Calculated properties

According to DFT-PBEsol, ordered Sn<sub>0.75</sub>Ge<sub>0.25</sub>O<sub>2</sub> (space group P-4m2, No. 115) (at a pressure of 10 GPa) has a frequency of the lowest Γ-point optical mode (negative values denote imaginary frequencies) of 41.31 1/cm, a mean clamped-ion dielectric constant of 4.032, a static refractive index n(0) averaged over directions of 2.008 and a birefringence (n<sub>e</sub> − n<sub>o</sub>) of 0.012.

According to EAM (force field), MoPd<sub>3</sub> (space group Pmmn, No. 59) has a frequency of the lowest Γ-point optical mode (negative values denote imaginary frequencies) of 67.35 1/cm.

At the DFT-r2SCAN level, CoPt<sub>2</sub> (space group Immm, No. 71) (with the lattice vectors of RhPt<sub>2</sub>) shows a frequency of the lowest Γ-point optical mode (negative values denote imaginary frequencies) of 88.54 1/cm.

At the MACE-MPA-0 (machine-learned potential) level, Y<sub>4</sub>AsBiSb<sub>2</sub> (space group Cmmm, No. 65) (-3.6% biaxial strain parallel to (001)) shows a frequency of the lowest Γ-point optical mode (negative values denote imaginary frequencies) of 52.75 1/cm.

At the PET-OMat-S (machine-learned potential) level, In2SnS (space group I-42d) (+1.5% biaxial strain in the (001) plane) shows a frequency of the lowest Γ-point optical mode (negative values denote imaginary frequencies) of 35.64 1/cm.

According to vdW-DF3-opt1, LaCu<sub>4</sub>In (space group F-43m, No. 216) has a frequency of the lowest Γ-point optical mode (negative values denote imaginary frequencies) of 102.6 1/cm.

According to DFT-HSE06, PdIn<sub>2</sub> (space group I4/mcm, No. 140) (-1.6% biaxial strain parallel to (100)) has a frequency of the lowest Γ-point optical mode (negative values denote imaginary frequencies) of 73.98 1/cm.

According to MACE-MPA-0 (machine-learned potential), LiScCuAl (space group F-43m, No. 216) (with the lattice vectors of LiScAuAl) has a frequency of the lowest Γ-point optical mode (negative values denote imaginary frequencies) of 132.2 1/cm.

At the DFT (LDA) level, CsBC (space group P-6m2, No. 187) shows a frequency of the lowest Γ-point optical mode (negative values denote imaginary frequencies) of 125.2 1/cm.

At the DFT-PBEsol level, MgAuZn<sub>2</sub>Se<sub>4</sub> (space group I-42m, No. 121) (under biaxial strain of +2.4% in the (001) plane, other dimensions fixed) shows a frequency of the lowest Γ-point optical mode (negative values denote imaginary frequencies) of 39.41 1/cm.

According to PET-OMat-S (machine-learned potential), ordered Ta<sub>0.5</sub>Nb<sub>0.5</sub>SiC<sub>2</sub> (space group P3m1, No. 156) (under biaxial strain of -4.5% in the (10-10) plane, other dimensions fixed) has a frequency of the lowest Γ-point optical mode (negative values denote imaginary frequencies) of 30.53 1/cm.

According to PET-MAD-S 1.6 (machine-learned potential), InGaBSb<sub>3</sub> (space group Imm2, No. 44) has a frequency of the lowest Γ-point optical mode (negative values denote imaginary frequencies) of 47.03 1/cm.

According to DFT-r2SCAN, Sc<sub>2</sub>GeTe<sub>4</sub> (space group C2/m, No. 12) has a frequency of the lowest Γ-point optical mode (negative values denote imaginary frequencies) of 49.95 1/cm, an average κ<sub>L</sub> at 300 K of 0.913 W/(m K) and an isotropic average of the lattice thermal conductivity tensor at 300 K in the absence of isotopic disorder of 0.915 W/(m K).

According to r2SCAN+D3(BJ), ZrSHCl (space group R3m, No. 160) (-1.2% [1-100] uniaxial strain) has a frequency of the lowest Γ-point optical mode (negative values denote imaginary frequencies) of 186.1 1/cm.

At the DFT-HSE06 level, Au<sub>5</sub>Sn (space group R32, No. 155) shows a frequency of the lowest Γ-point optical mode (negative values denote imaginary frequencies) of 38.71 1/cm.

According to DFT-r2SCAN, Ca<sub>2</sub>CuO<sub>2</sub>Cl (space group R-3m, No. 166) has a frequency of the lowest Γ-point optical mode (negative values denote imaginary frequencies) of 83.42 1/cm, an average κ<sub>L</sub> at 300 K of 6.350 W/(m K), a phonon thermal conductivity perpendicular to the c-axis at 300 K of 6.857 W/(m K), a c-axis phonon thermal conductivity κ<sub>ph</sub> at T = 300 K of 5.337 W/(m K) and an isotropic average of the lattice thermal conductivity tensor at 300 K in the absence of isotopic disorder of 6.526 W/(m K).

At the DFT-r2SCAN level, CrB-type YGe (space group Cmcm, No. 63) (uniaxial ε_[100] = -3.6%, ε<sub>⊥</sub> = 0) shows a frequency of the lowest Γ-point optical mode (negative values denote imaginary frequencies) of 113.7 1/cm.

At the PET-MAD-S 1.6 (machine-learned potential) level, Ru2Ge3 (space group P-4c2) (at 12 GPa) shows a frequency of the lowest Γ-point optical mode (negative values denote imaginary frequencies) of 17.25 1/cm.

According to PET-OMat-S (machine-learned potential), In<sub>3</sub>Pb (space group Pm-3m, No. 221) has a frequency of the lowest Γ-point optical mode (negative values denote imaginary frequencies) of 39.99 1/cm.

At the PET-OMAD-S+D3(BJ) (machine-learned potential) level, barium aluminum tantalate (Ba<sub>2</sub>AlTaO<sub>6</sub>) (space group Fm-3m, No. 225) shows a frequency of the lowest Γ-point optical mode (negative values denote imaginary frequencies) of 137.2 1/cm, an average κ<sub>L</sub> at 300 K of 9.495 W/(m K) and an isotropic average of the lattice thermal conductivity tensor at 300 K in the absence of isotopic disorder of 9.542 W/(m K).

At the PET-OMat-S (machine-learned potential) level, ZrTi<sub>2</sub>Ni<sub>3</sub>Si<sub>3</sub> (space group P3m1, No. 156) shows a frequency of the lowest Γ-point optical mode (negative values denote imaginary frequencies) of 118.1 1/cm.

According to MACE-MPA-0 (machine-learned potential), SrLaPd6Au4 (space group Immm) has a frequency of the lowest Γ-point optical mode (negative values denote imaginary frequencies) of -29.86 1/cm.

According to PET-MAD-S 1.6 (machine-learned potential), Zr2TiZn (space group P42/mmc) has a frequency of the lowest Γ-point optical mode (negative values denote imaginary frequencies) of 91.33 1/cm.

At the DFT-HSE06 level, HgGaS<sub>2</sub> (space group I4/mcm, No. 140) shows a frequency of the lowest Γ-point optical mode (negative values denote imaginary frequencies) of -248.7 1/cm.